Simulation summary

LDA predicts that SiS2 in Pa-3 has a structural energy difference relative to the C2/m form of 227.8 meV atom⁻¹.
r2SCAN predicts that monoclinic NaSbS2 in C2/c (P-1 before relaxation) has a structural energy difference relative to the C2/m form of -25.80 meV atom⁻¹.
BLYP gives Fe2S3 in P-31c (remark: doubtful: it includes the strain energy of another functional's geometry) a structural energy difference relative to the C2/m form of -75.83 meV atom⁻¹.
HSE06 gives Al3S4 in Fd-3m (remark: doubtful: it includes the strain energy of another functional's geometry) a structural energy difference relative to the C2/m form of -25.01 meV atom⁻¹.
vdW-DF-cx predicts that PbAs in P-3m1 (remark: doubtful: it includes the strain energy of another functional's geometry) has a structural energy difference relative to the C2/m form of 119.6 meV atom⁻¹.
HSE06 gives PdSi2 in Pnnm (remark: doubtful: it includes the strain energy of another functional's geometry) a structural energy difference relative to the C2/m form of -53.54 meV atom⁻¹.
rSCAN predicts that rhombohedral BaBiO3 (remark: doubtful: it includes the strain energy of another functional's geometry) has a structural energy difference relative to the C2/m form of 0.81 meV atom⁻¹.
MACE-MPA-0 (machine-learned potential) gives stishovite (SiO2) in P42/mnm a structural energy difference relative to the C2/m form of -28.58 meV atom⁻¹.
PET-MAD-S 1.6 (machine-learned potential) gives C in Cmcm a structural energy difference relative to the C2/m form of 90.77 meV atom⁻¹.
RPA@r2SCAN predicts that AsSb in P6_3/mmc has a structural energy difference relative to the C2/m form of 173.4 meV atom⁻¹.
HSE06 gives YZnIn in P-62m (remark: doubtful: it includes the strain energy of another functional's geometry) a structural energy difference relative to the C2/m form of 7.74 meV atom⁻¹.
HSE06+D3(BJ) gives SbSe2 in Pa-3 (remark: doubtful: it includes the strain energy of another functional's geometry) a structural energy difference relative to the C2/m form of 272.1 meV atom⁻¹.
PBEsol predicts that GaSb2Se in C2/m (P-1 before relaxation) has a structural energy difference relative to the C2/m form of -4.62 meV atom⁻¹.
optB86b-vdW gives YCuS2 in P3m1 (remark: doubtful: it includes the strain energy of another functional's geometry) a structural energy difference relative to the C2/m form of 2.42 meV atom⁻¹.
PET-OMat-S (machine-learned potential) gives SnSi2 in I4/mmm a structural energy difference relative to the C2/m form of 61.33 meV atom⁻¹.
r2SCAN+rVV10 predicts that GeO2 in I41/amd (remark: doubtful: it includes the strain energy of another functional's geometry) has a structural energy difference relative to the C2/m form of -157.2 meV atom⁻¹.